First-principles data

## RuCoRbCl6 (#5)
r2SCAN+U+rVV10 results
field gradient Vzz (Rb): -4.15 ×10²¹ V/m²
field gradient's asymmetry (Rb): 0.00
quadrupole coupling size (Rb): 13.4 MHz
highest NQR line (Rb): 6.69 MHz
field gradient Vzz (Co): 8.09 ×10²¹ V/m²
field gradient's asymmetry (Co): 0.26